Computed values

DFT-r2SCAN run on SrRuF6 in P-1 finished: single-crystal elastic constant C24 = 6.1 GPa, single-crystal elastic constant C25 = 5.6 GPa, single-crystal elastic constant C26 = 1.4 GPa, single-crystal elastic constant C34 = 4.3 GPa, single-crystal elastic constant C35 = 4.0 GPa, single-crystal elastic constant C36 = 4.3 GPa
r2SCAN+U run on V2Mn3Si3O12 in #2 finished: single-crystal elastic constant C24 = -3.1 GPa, single-crystal elastic constant C25 = 2.5 GPa, single-crystal elastic constant C26 = 3.9 GPa, single-crystal elastic constant C34 = 3.7 GPa, single-crystal elastic constant C35 = 0.1 GPa, single-crystal elastic constant C36 = -5.0 GPa
DFT-r2SCAN run on LaHf2Rh2 in I4/mmm finished: single-crystal elastic constant C11 = 166 GPa, single-crystal elastic constant C12 = 103 GPa, single-crystal elastic constant C13 = 89.8 GPa, single-crystal elastic constant C33 = 135 GPa, single-crystal elastic constant C44 = 21.6 GPa, single-crystal elastic constant C66 = 39.4 GPa
DFT-r2SCAN run on GaCu2DySr2O7 in #46 finished: single-crystal elastic constant C11 = 185 GPa, single-crystal elastic constant C12 = 74.5 GPa, single-crystal elastic constant C13 = 68.9 GPa, single-crystal elastic constant C22 = 240 GPa, single-crystal elastic constant C23 = 88.5 GPa, single-crystal elastic constant C33 = 267 GPa
DFT-r2SCAN run on Al4PtCoY2 in #38 finished: single-crystal elastic constant C44 = 41.4 GPa, single-crystal elastic constant C55 = 61.3 GPa, single-crystal elastic constant C66 = 97.0 GPa
DFT-r2SCAN run on Al3MgGe3 in #148 finished: single-crystal elastic constant C11 = 119 GPa, single-crystal elastic constant C12 = 46.2 GPa, single-crystal elastic constant C13 = 25.2 GPa, single-crystal elastic constant C33 = 73.1 GPa, single-crystal elastic constant C44 = 18.8 GPa, single-crystal elastic constant C14 = 0.5 GPa
r2SCAN+rVV10 run on Rh2AgTe4 in #227 finished: single-crystal elastic constant C11 = 105 GPa, single-crystal elastic constant C12 = 68.0 GPa, single-crystal elastic constant C44 = 17.5 GPa
DFT-r2SCAN run on Cr2ScYB8 in #26 finished: single-crystal elastic constant C44 = 246 GPa, single-crystal elastic constant C55 = 208 GPa, single-crystal elastic constant C66 = 205 GPa
DFT-r2SCAN run on ScHf4TaGe4 in P4/m finished: single-crystal elastic constant C16 = -5.6 GPa
r2SCAN+U run on PtFeO4 in #65 finished: single-crystal elastic constant C11 = 486 GPa, single-crystal elastic constant C12 = 32.2 GPa, single-crystal elastic constant C13 = 123 GPa, single-crystal elastic constant C22 = 305 GPa, single-crystal elastic constant C23 = 154 GPa, single-crystal elastic constant C33 = 458 GPa
DFT-r2SCAN run on SmLiGe in #189 finished: single-crystal elastic constant C11 = 105 GPa, single-crystal elastic constant C12 = 30.4 GPa, single-crystal elastic constant C13 = 37.2 GPa, single-crystal elastic constant C33 = 133 GPa, single-crystal elastic constant C44 = 59.1 GPa
r2SCAN+rVV10 run on TiCrSe4 in #10 finished: single-crystal elastic constant C11 = 108 GPa, single-crystal elastic constant C12 = 24.3 GPa, single-crystal elastic constant C13 = 26.2 GPa, single-crystal elastic constant C22 = 116 GPa, single-crystal elastic constant C23 = 24.7 GPa, single-crystal elastic constant C33 = 42.4 GPa
DFT-r2SCAN run on Hf3AlC2 MAX phase in P63/mmc finished: single-crystal elastic constant C11 = 364 GPa, single-crystal elastic constant C12 = 77.2 GPa, single-crystal elastic constant C13 = 75.7 GPa, single-crystal elastic constant C33 = 302 GPa, single-crystal elastic constant C44 = 124 GPa
DFT-r2SCAN run on Al12IrY4 in #229 finished: single-crystal elastic constant C11 = 184 GPa, single-crystal elastic constant C12 = 46.3 GPa, single-crystal elastic constant C44 = 73.2 GPa
DFT-r2SCAN run on Ba2Mg3Al in R-3m finished: single-crystal elastic constant C11 = 49.3 GPa, single-crystal elastic constant C12 = 17.3 GPa, single-crystal elastic constant C13 = 14.5 GPa, single-crystal elastic constant C33 = 48.2 GPa, single-crystal elastic constant C44 = 16.4 GPa, single-crystal elastic constant C14 = 0.7 GPa
DFT-r2SCAN run on Pd3ZrHf2 in #123 finished: single-crystal elastic constant C11 = 172 GPa, single-crystal elastic constant C12 = 134 GPa, single-crystal elastic constant C13 = 113 GPa, single-crystal elastic constant C33 = 202 GPa, single-crystal elastic constant C44 = 33.4 GPa, single-crystal elastic constant C66 = 43.7 GPa
r2SCAN+U run on MnMgGe2O6 in #15 finished: single-crystal elastic constant C46 = 14.5 GPa
r2SCAN+U run on Ti3Mn5Ca5Sr3O24 in #1 finished: single-crystal elastic constant C24 = 1.0 GPa, single-crystal elastic constant C25 = 0.2 GPa, single-crystal elastic constant C26 = -2.4 GPa, single-crystal elastic constant C34 = -5.2 GPa, single-crystal elastic constant C35 = -3.4 GPa, single-crystal elastic constant C36 = -2.1 GPa
DFT-r2SCAN run on Pd6Sr2As in #12 finished: single-crystal elastic constant C11 = 140 GPa, single-crystal elastic constant C12 = 69.6 GPa, single-crystal elastic constant C13 = 88.6 GPa, single-crystal elastic constant C22 = 156 GPa, single-crystal elastic constant C23 = 81.4 GPa, single-crystal elastic constant C33 = 138 GPa
r2SCAN+rVV10 run on C6H7N3OS in #2 finished: single-crystal elastic constant C45 = -1.8 GPa, single-crystal elastic constant C46 = -3.3 GPa, single-crystal elastic constant C56 = -0.5 GPa
DFT-r2SCAN run on ZnMg2SrF8 in #65 finished: single-crystal elastic constant C44 = 14.5 GPa, single-crystal elastic constant C55 = 51.7 GPa, single-crystal elastic constant C66 = 14.0 GPa
r2SCAN+rVV10 run on ordered Ba0.5Sr0.5As in #8 finished: single-crystal elastic constant C44 = 21.0 GPa, single-crystal elastic constant C55 = 26.1 GPa, single-crystal elastic constant C66 = 14.7 GPa, single-crystal elastic constant C15 = 4.8 GPa, single-crystal elastic constant C25 = -5.6 GPa, single-crystal elastic constant C35 = 1.3 GPa
r2SCAN+rVV10 run on C8H14N4OS in P-1 finished: single-crystal elastic constant C24 = 0.5 GPa, single-crystal elastic constant C25 = -0.8 GPa, single-crystal elastic constant C26 = -0.4 GPa, single-crystal elastic constant C34 = 1.6 GPa, single-crystal elastic constant C35 = 3.0 GPa, single-crystal elastic constant C36 = 0.0 GPa
DFT-r2SCAN run on Zn4Ir4Sr3 in #217 finished: single-crystal elastic constant C11 = 147 GPa, single-crystal elastic constant C12 = 66.3 GPa, single-crystal elastic constant C44 = 49.9 GPa
DFT-r2SCAN run on Pb4Rb2O7 in #2 finished: single-crystal elastic constant C44 = 7.3 GPa, single-crystal elastic constant C55 = 26.9 GPa, single-crystal elastic constant C66 = 17.9 GPa, single-crystal elastic constant C14 = 0.3 GPa, single-crystal elastic constant C15 = 0.2 GPa, single-crystal elastic constant C16 = 0.1 GPa
r2SCAN+rVV10 run on CrAlS3 in #36 finished: single-crystal elastic constant C44 = 8.3 GPa, single-crystal elastic constant C55 = 47.7 GPa, single-crystal elastic constant C66 = 15.5 GPa
DFT-r2SCAN run on Al2ZnAg in #166 finished: single-crystal elastic constant C11 = 122 GPa, single-crystal elastic constant C12 = 76.4 GPa, single-crystal elastic constant C13 = 70.2 GPa, single-crystal elastic constant C33 = 186 GPa, single-crystal elastic constant C44 = 52.8 GPa, single-crystal elastic constant C14 = -7.1 GPa
DFT-r2SCAN run on FeNi9Ga2 in P4/mmm finished: single-crystal elastic constant C11 = 285 GPa, single-crystal elastic constant C12 = 165 GPa, single-crystal elastic constant C13 = 166 GPa, single-crystal elastic constant C33 = 284 GPa, single-crystal elastic constant C44 = 139 GPa, single-crystal elastic constant C66 = 140 GPa
DFT-r2SCAN run on PtSrGe2 in #63 finished: single-crystal elastic constant C11 = 117 GPa, single-crystal elastic constant C12 = 49.7 GPa, single-crystal elastic constant C13 = 53.0 GPa, single-crystal elastic constant C22 = 145 GPa, single-crystal elastic constant C23 = 83.1 GPa, single-crystal elastic constant C33 = 121 GPa
DFT-r2SCAN run on CsKMo3O10 in P-1 finished: single-crystal elastic constant C44 = 7.1 GPa, single-crystal elastic constant C55 = 14.2 GPa, single-crystal elastic constant C66 = 17.8 GPa, single-crystal elastic constant C14 = -2.2 GPa, single-crystal elastic constant C15 = -1.4 GPa, single-crystal elastic constant C16 = 6.5 GPa
DFT-r2SCAN run on Zn2Cu4Ni3 in #12 finished: single-crystal elastic constant C44 = 97.3 GPa, single-crystal elastic constant C55 = 53.2 GPa, single-crystal elastic constant C66 = 93.6 GPa, single-crystal elastic constant C15 = 35.9 GPa, single-crystal elastic constant C25 = -1.9 GPa, single-crystal elastic constant C35 = -33.1 GPa
DFT-r2SCAN run on YPSe in #11 finished: single-crystal elastic constant C44 = 47.0 GPa, single-crystal elastic constant C55 = 44.8 GPa, single-crystal elastic constant C66 = 86.9 GPa, single-crystal elastic constant C15 = -6.0 GPa, single-crystal elastic constant C25 = -2.3 GPa, single-crystal elastic constant C35 = -4.8 GPa